Calculated properties

SnCo3Ge2 in P6/mmm by r²SCAN -> average volume per atom 14 Å³/atom